We ran r2SCAN on the CoTeY$_3$(010) surface (P2$_1$/m) (5.8 Å thick) (remark: doubtful: it includes the strain energy of another functional's geometry) and found that its surface energy γ is 1.02 J m⁻².